At the TPSSh level, ordered ZnSe$_{0.125}$Te$_{0.875}$ (Pmm2) (+2.4% shear strain between [100] and [001]) (remark: doubtful) shows an optical extinction coefficient at a wavelength of 589 nm of 0.064 and an optical extinction coefficient at a wavelength of 193 nm of 2.160.